First-principles data

The Al–N complex (Al(B)–N(B)) in h-boron nitride (at the measured lattice, charge +1, spin 1/2, about C1 symmetry, nucleus: B with 3 N at 1.43 to 1.47 Å, 2.48 Å from the atom with the most spin) was studied in DD-PBE0 on HSE06 geometries, where its ¹¹B Fermi contact term A_iso equals -2.80 MHz, its ¹¹B anisotropic hyperfine constant b (A∥ = a + 2b) equals -0.71 MHz, its ¹¹B nuclear quadrupole coupling eQV_zz/h equals 3.48 MHz and its site spin magnetisation (Voronoi-cell integration) equals 0.011 electrons.